Compound, Symmetry, Functional, Remark, Formation enthalpy [eV atom⁻¹], experiment
hexagonal BaPd5, P6/mmm, PET-OMat-S (machine-learned potential), -, -0.34, -
hexagonal Nb2RuAg3, P6_3/mmc, LDA, doubtful: it includes the strain energy of another functional's geometry, 0.47, -
orthorhombic calcium disulphide, Pna2_1, rev-vdW-DF2, -, -1.53, -
orthorhombic Sn2LaPt, Cmcm, BEEF-vdW, -, -0.78, -
monoclinic Sr2PtI, P2_1/m, vdW-DF2, doubtful: it includes the strain energy of another functional's geometry, -1.49, -
rhombohedral zirconium disulphide, R-3m, LDA, doubtful: it includes the strain energy of another functional's geometry, -1.86, "ZrS2 (α, P-3m1): formation enthalpy = -577.39 kJ/mol (298 K)"
orthorhombic ScCuAlSn, Pmmm, r2SCAN, -, -0.36, -
W4BC, P2/c, r2SCAN, -, -0.07, -
TaIrCo6, P4/mmm, PBEsol, -, -0.07, -
tetragonal Mn3Co4Ga, I4_1/amd, r2SCAN, -, -0.20, -
hexagonal MgYCu2, P6_3/mmc, SOGGA11, -, -0.26, -
rhombohedral Sc4IrAu2Zn, R-3m, LDA, doubtful: it includes the strain energy of another functional's geometry, -0.76, -